Calculated properties

## Al4As3Bi (P-43m)
LAK results
theoretical min. direct gap: 0.978 eV

## KNaTiF6 (P312), +1% biaxial strain in the (10-10) plane
DD-RSH-CAM results
theoretical band gap Eg: 12.58 eV

## ScSi2NbO8 (I-4)
r2SCAN+rVV10 results
theoretical band gap Eg: 3.26 eV

## Cs3RbTe2 (P-4m2), -1.5% biaxial strain in the (001) plane
vdW-DF3-opt1 results
lowest Γ-point phonon frequency excluding acoustic modes (imaginary reported as negative): 35.90 1/cm

## Mo3TaSe6Te2 (P2/m)
rVV10 results
bulk modulus B0: 42 GPa

## LiGaSeS (I212121)
LDA results
E_f: -1.00 eV/atom

## C49-titanium disilicide, +4.5% [001] uniaxial strain
PET-OMat-S (machine-learned potential) results
lowest Γ-point phonon frequency excluding acoustic modes (imaginary reported as negative): 175.6 1/cm

## NaIn2GaI4 (P2/m), -0.75% [001] uniaxial strain
WC results
theoretical min. direct gap: 1.324 eV

## V2MnIr2Ru (I4mm)
HSE06 results
remark: doubtful
V/N: 14.0 Å³ per atom

## laitakarite (Bi4Se3)
GFN1-xTB (tight binding) results
lowest Γ-point phonon frequency excluding acoustic modes (imaginary reported as negative): 25.85 1/cm

## NaLiGeF6 (P312)
r2SCAN+D3(BJ)-ATM results
lowest Γ-point phonon frequency excluding acoustic modes (imaginary reported as negative): 123.8 1/cm
mean high-frequency relative permittivity: 1.925
zero-frequency electronic refractive index (directional average): 1.387
birefringence Δn (ne − no): -0.022

## RbK3Na2P2 (P3m1), at the lattice parameters of RbK3Na2As2
LC-ωPBE results
remark: without LO-TO splitting
top zone-centre optical mode: 197 1/cm

## KAg2Cu3P2 (R-3m)
HSE06 results
E_f: -0.16 eV/atom

## ZrRhPdAl (I-4m2)
PBEsol results
E_f: -0.86 eV/atom

## KLu2NbO6 (C2/m)
PBEsol results
V/N: 13.2 Å³ per atom

## Cd6SSe4Te (P3m1)
Stillinger-Weber (force field) results
lowest Γ-point phonon frequency excluding acoustic modes (imaginary reported as negative): 33.12 1/cm

## Cu2InGaO4 (P2/m)
r2SCAN results
⟨d⟩ from the Ga site to its 6 NNs: 2.018 Å

## CdHg3S3Se (R3m)
PBEsol results
Hill-averaged shear modulus GH: 15.59 GPa
E_Hill: 42.92 GPa
elastic stiffness constant C11: 84.39 GPa
elastic stiffness constant C12: 47.23 GPa
elastic stiffness constant C13: 41.94 GPa
elastic stiffness constant C33: 90.21 GPa

## K2HgBr4 (C2/m)
PBEsol results
E_f: -1.31 eV/atom
measured: K2HgBr4 (phase not stated): formation enthalpy -963.6 kJ/mol

## HfTaV2C4 (Cmmm)
PBEsol results
density of states within about 0.2 eV of the Fermi energy: 0.486 states/eV per atom
Hill-averaged shear modulus GH: 210.0 GPa
E_Hill: 509.8 GPa
polycrystalline Poisson's ratio ν (Hill average): 0.214
vL (polycrystal): 7.491 km s⁻¹
aggregate shear-wave velocity VS: 4.519 km s⁻¹

## Ag2CoAl3 (P4/mmm)
HSE06 results
V/N: 14.7 Å³ per atom

## Mn2FeGa (F-43m), -1% biaxial strain in the (001) plane
HSE12 results
density of states within about 0.2 eV of the Fermi energy: 0.287 states/eV per atom
spin polarisation of the electronic states near the Fermi level: -34.11 %
largest local magnetic moment (spin contribution): 4.427 μB

## TiRu2Ge (Fm-3m), +5.4% shear strain between [110] and [001]
PBEsol results
theoretical band gap Eg: 0.00 eV

## YMoGe (P4/nmm)
SevenNet-l3i5 (machine-learned potential) results
E_f: -0.55 eV/atom